{"compound": "Ti at a Ru site of the [-111] Σ7 (321) symmetric tilt grain boundary in RuAl with the CsCl structure", "system": "most stable solute configuration, Γ = 1/1.00 atoms/nm²", "method": "r2SCAN meta-GGA", "shortest Ti-Ru distance from the solute [Å]": 2.41, "shortest Ti-Al distance from the solute [Å]": 2.67, "Bader charge of the Ti solute [e]": 1.27, "Voronoi volume of the Ti solute [Å³]": 14.6}